Simulation summary

Compound; Method; Remark; Index of refraction at 1550 nm
a-Si–S (37 at.% Si and 63 at.% S); r2SCAN with HSE06's shift; a learned potential made the glass; 1.877
a-Ge–Te–S (33 at.% Ge, 17 at.% Te and 50 at.% S); r2SCAN with HSE06's shift; a learned potential made the glass; 2.464